Computed values

[r2SCAN meta-GGA] Y2Co2AlSn3 (Cm): reflectance (450 nm) = 51 %, reflectance (550 nm) = 50 %, reflectance (633 nm) = 51 %, reflectance (650 nm) = 51 %
[r2SCAN meta-GGA] BaCaGa (P4/nmm): reflectance (450 nm) = 48 %, reflectance (550 nm) = 46 %, reflectance (633 nm) = 51 %, reflectance (650 nm) = 50 %
[r2SCAN meta-GGA] Th5Pb4 (P63/mcm): reflectance (450 nm) = 50 %, reflectance (550 nm) = 56 %, reflectance (633 nm) = 54 %, reflectance (650 nm) = 55 %
[r2SCAN meta-GGA] TbCoSi (P4/nmm): reflectance (450 nm) = 39 %, reflectance (550 nm) = 48 %, reflectance (633 nm) = 46 %, reflectance (650 nm) = 46 %
[r2SCAN meta-GGA] Ti2RhSn (P4/mmm): reflectance (450 nm) = 43 %, reflectance (550 nm) = 54 %, reflectance (633 nm) = 54 %, reflectance (650 nm) = 54 %
[r2SCAN meta-GGA] Sc4TaRh5 (P4/mmm): reflectance (450 nm) = 32 %, reflectance (550 nm) = 42 %, reflectance (633 nm) = 53 %, reflectance (650 nm) = 55 %
[r²SCAN+rVV10] Na3BaYb2BiSb2 (Amm2): reflectance (450 nm) = 45 %, reflectance (550 nm) = 39 %, reflectance (633 nm) = 36 %, reflectance (650 nm) = 35 %
[r2SCAN meta-GGA] Sc4SbSe2 (Cmcm): reflectance (450 nm) = 28 %, reflectance (550 nm) = 42 %, reflectance (633 nm) = 46 %, reflectance (650 nm) = 46 %
[r2SCAN meta-GGA] YAg2Ga2 (I4/mmm): reflectance (450 nm) = 42 %, reflectance (550 nm) = 47 %, reflectance (633 nm) = 63 %, reflectance (650 nm) = 64 %
[r2SCAN meta-GGA] LuPd5As (P4/mmm): reflectance (450 nm) = 50 %, reflectance (550 nm) = 63 %, reflectance (633 nm) = 62 %, reflectance (650 nm) = 62 %
[r2SCAN meta-GGA] Sr4Mg3Al (P4/mmm): reflectance (450 nm) = 58 %, reflectance (550 nm) = 63 %, reflectance (633 nm) = 55 %, reflectance (650 nm) = 54 %
[r2SCAN meta-GGA] YCoP (I41md): reflectance (450 nm) = 33 %, reflectance (550 nm) = 52 %, reflectance (633 nm) = 58 %, reflectance (650 nm) = 59 %
[r2SCAN meta-GGA] MgCo2Ge2 (I4/mmm): reflectance (450 nm) = 39 %, reflectance (550 nm) = 36 %, reflectance (633 nm) = 51 %, reflectance (650 nm) = 54 %
[r2SCAN meta-GGA] LiCu2P2 (I4/mmm): reflectance (450 nm) = 42 %, reflectance (550 nm) = 29 %, reflectance (633 nm) = 23 %, reflectance (650 nm) = 23 %
[r2SCAN meta-GGA] ZrNbGe2Sb2 (P4mm): reflectance (450 nm) = 55 %, reflectance (550 nm) = 52 %, reflectance (633 nm) = 50 %, reflectance (650 nm) = 50 %
[r2SCAN meta-GGA] LaZnGa (P63/mmc): reflectance (450 nm) = 50 %, reflectance (550 nm) = 48 %, reflectance (633 nm) = 50 %, reflectance (650 nm) = 51 %
[r2SCAN meta-GGA] Ho3Ir2Ge3 (Cmcm): reflectance (450 nm) = 43 %, reflectance (550 nm) = 40 %, reflectance (633 nm) = 47 %, reflectance (650 nm) = 47 %
[r2SCAN meta-GGA] Sc2Pt2Zn15 (R-3m): reflectance (450 nm) = 49 %, reflectance (550 nm) = 56 %, reflectance (633 nm) = 60 %, reflectance (650 nm) = 62 %
[r2SCAN meta-GGA] SrPd2Ag3 (P6/mmm): reflectance (450 nm) = 41 %, reflectance (550 nm) = 51 %, reflectance (633 nm) = 55 %, reflectance (650 nm) = 57 %
[r2SCAN meta-GGA] CsBaHg4 (P6/mmm): reflectance (450 nm) = 34 %, reflectance (550 nm) = 46 %, reflectance (633 nm) = 46 %, reflectance (650 nm) = 46 %
[r2SCAN meta-GGA] Sc6Ru5Sb (Immm): reflectance (450 nm) = 43 %, reflectance (550 nm) = 45 %, reflectance (633 nm) = 48 %, reflectance (650 nm) = 48 %
[r2SCAN meta-GGA] Pt2Cu2Ge (R-3m): reflectance (450 nm) = 40 %, reflectance (550 nm) = 52 %, reflectance (633 nm) = 61 %, reflectance (650 nm) = 62 %
[r2SCAN meta-GGA] Ca2LaNi6Zn9 (P6/mmm): reflectance (450 nm) = 48 %, reflectance (550 nm) = 56 %, reflectance (633 nm) = 57 %, reflectance (650 nm) = 58 %
[r2SCAN meta-GGA] CeEuCo4Si4 (P4/mmm): reflectance (450 nm) = 36 %, reflectance (550 nm) = 47 %, reflectance (633 nm) = 50 %, reflectance (650 nm) = 51 %
[r2SCAN meta-GGA] Hf2BiSb (P4mm): reflectance (450 nm) = 45 %, reflectance (550 nm) = 47 %, reflectance (633 nm) = 49 %, reflectance (650 nm) = 49 %
[r2SCAN meta-GGA] TaRuGa (P-62m): reflectance (450 nm) = 54 %, reflectance (550 nm) = 59 %, reflectance (633 nm) = 56 %, reflectance (650 nm) = 56 %
[r2SCAN meta-GGA] Nb2Mo3 (P4/mmm): reflectance (450 nm) = 57 %, reflectance (550 nm) = 57 %, reflectance (633 nm) = 60 %, reflectance (650 nm) = 61 %
[r2SCAN meta-GGA] Y3Ir3In2Sn (Amm2): reflectance (450 nm) = 51 %, reflectance (550 nm) = 43 %, reflectance (633 nm) = 44 %, reflectance (650 nm) = 47 %
[r2SCAN meta-GGA] HfZr5C4 (C2/m): reflectance (450 nm) = 39 %, reflectance (550 nm) = 39 %, reflectance (633 nm) = 47 %, reflectance (650 nm) = 49 %
[r2SCAN meta-GGA] Sc5PtAl4 (P4/mmm): reflectance (450 nm) = 53 %, reflectance (550 nm) = 58 %, reflectance (633 nm) = 60 %, reflectance (650 nm) = 60 %
[r2SCAN meta-GGA] Au8Zn2Ga (C2/m): reflectance (450 nm) = 62 %, reflectance (550 nm) = 70 %, reflectance (633 nm) = 74 %, reflectance (650 nm) = 75 %
[r2SCAN meta-GGA] Ag2Zn2Ga3 (C2/m): reflectance (450 nm) = 76 %, reflectance (550 nm) = 78 %, reflectance (633 nm) = 80 %, reflectance (650 nm) = 80 %